Computed values

the aqueous cleavage of the Si-O bond of Si(OH)3-OGa(OH)2(H2O) (a cluster model of a silicate of Ga) by HF2⁻, 3 further explicit waters, etchant at 1 mol/L, associative path by LC-ωPBE-D3(BJ)/SMD//B3LYP-D4 (remark: this method missed its lab check; the change with temperature is unreliable; the metal has fewer neighbors than in many solids, so may react far more easily than its film; the metal may hold too few waters; forms with a further bridge, which can be much lower, were left out) → log10(k_Eyring/s⁻¹) per bond at 80 °C with 1 mol/L etchant 5.9
hydroxylated α-Al2O3(0001) surface with 15.3 bridging OH groups per nm², O atom (in Cl3HMoO; bonded to H and Mo; accepting an H bond from O) of the adsorbed product of the step O-MoCl4* + H2O → O-MoCl3(OH)* + HCl (earlier: MoCl5 binds at O-H and loses Cl as HCl), adsorption density 0.73 nm⁻² by r2SCAN ΔSCF on r2SCAN+rVV10 geometries (remark: its lab check passed, but had no case like this; the product may have lower forms) → O 1s binding energy (referenced to the vacuum level of the adsorbate-free surface, calibrated to one measured line) 535.69 eV, ΔBE(O 1s) vs. the substrate peak 1.45 eV, O 1s BE shift from the substrate line (initial-state part only) 1.57 eV, final-state (screening) contribution to the O 1s binding energy shift from the substrate line -0.12 eV
bare Co(0001) surface, C atom (in CH3; bonded to 3 H, and to 3 Co of the surface) of reacted AlMe2Cl (split into CH3Al (on Co), CH3 (on Co) and Cl (on Co)), adsorption density 1.19 nm⁻² by r2SCAN ΔSCF on r2SCAN+rVV10 geometries (remark: not checked against measurements; other products may be lower) → C 1s XPS chemical shift vs. gas-phase Al(CH3)2Cl (its C bonded to 3 H and Al), corrected by adding the work function of the surface without the adsorbate -1.11 eV, initial-state part of the C 1s shift (relative to C bonded to 3 H and Al in gaseous AlMe2Cl, after adding the adsorbate-free surface's work function) 2.10 eV, final-state (screening) part of the C 1s shift (relative to C bonded to 3 H and Al in gaseous AlMe2Cl, after adding the adsorbate-free surface's work function) -3.21 eV
elementary step HCHO* + * → HCO* + H* on Rh(211) by harmonic transition-state theory on optB88-vdW//rev-vdW-DF2 (remark: the same calculation in rev-vdW-DF2 missed its lab check on barriers) → decadic logarithm of the forward rate coefficient in s⁻¹ at 200 °C 11.4, decadic logarithm of the forward rate coefficient in s⁻¹ at 300 °C 11.7, decadic logarithm of the forward rate coefficient in s⁻¹ at 400 °C 11.9, log10 of the reverse rate constant in s⁻¹ at 300 °C, per site at unit coverages 8.2, log10 γ at 300 °C, γ = reaction probability per gas-surface collision 0.0
butanal adsorbed on hydroxylated monoclinic ZrO2(-111), with 4.5 bridging OH per nm², coverage 0.75 per nm², intact by r2SCAN+rVV10 (remark: a bond of the surface opens) → min. d(O–Zr), adsorbate O to surface Zr 2.05 Å, min. d(C–O), adsorbate C to surface O 1.49 Å, largest change in C-O bond length on adsorption 0.152 Å, largest change in d(C–C) from the free to the adsorbed molecule 0.022 Å, largest change in C-H bond length on adsorption -0.018 Å
Al3Ti in I4/mmm, vacancy-mediated migration of Co, substituting for Al, as a complex with a vacant Al site by RPBE on r2SCAN geometries (remark: not checked against measurements; the host rearranges differently round the pair and the lone vacancy) → solute–vacancy binding enthalpy at 0 K (positive when the pair is bound) 0.20 eV
amorphous-phase InGaZnO4, Ga atom (bonded to 4 O at 1.82 to 1.88 Å), pristine structure from quench run 3 by r²SCAN (remark: such values missed their lab check; a learned potential made the glass; the sign means little, as η is near 1) → ⁷¹Ga quadrupole coupling C_Q (eQV_zz/h) 10.0 MHz, electric-field-gradient (EFG) asymmetry η 0.98
h-BN in P63/mmc, C on B's site, at the measured lattice, charge +1, D3h symmetry, atom: the defect's C, with 3 N as neighbours by RPBE → ωE (stiffest axis, all other atoms clamped) 1197 cm-1
SiI3OH/MoSi2(110) (tetragonal phase, Mo/Si-terminated) by rev-vdW-DF2 → shortest Si-Si bond length at the adsorbate/surface interface 2.57 Å, minimum bond length from adsorbed-species iodine to surface molybdenum 2.83 Å, O-H bond length of the adsorbed species 0.97 Å, O-Si bond length of the adsorbed species 1.67 Å, longest Si-I bond length in the adsorbate 2.76 Å
Cu2O(100) with 5.6 bridging OH per nm² (a model of copper's native oxide), carrying the product of O-H* + Ru(PhEt)(Et-chd) → O-Ru(PhEt)(Et-chd·H)*, reaction Ru(PhEt)(Et-chd·H)* + H2 → RuH(PhEt)(Et-chd·H)* + H* (with that H on an atom that held the fragment), 1.43 nm² cell by optB88-vdW//r2SCAN+rVV10 (remark: not checked against measurements; a product has no bond to the surface, and might desorb; other bonds change too) → ΔEr for forming the adsorbed products from the non-interacting reactants -0.91 eV
pristine W(110), reaction HfCl4 → HfCl3* + Cl* at a full inhibitor layer of trimethoxy(phenyl)silane (bound by SiPh(OMe)3 → SiC9H13O3* + ½ H2; 1.3 per nm²), less one molecule per cell,, 1.48 nm² supercell by optB88-vdW//r2SCAN+rVV10 (remark: not checked against measurements) → ETS relative to the separated reactants -2.70 eV, ETS − EIS, with the adsorbed state as initial state (IS) 0.07 eV, change in transition-state energy due to the inhibitor (inhibited − uninhibited, most favorable site on each) -0.26 eV, ΔEr for forming the adsorbed products from the non-interacting reactants -2.76 eV
B-Ta2O5 in C2/c, K interstitial defect by HSE06 → d_min(K–O), q = +1 2.22 Å, d_min(K–O), q = 0 2.23 Å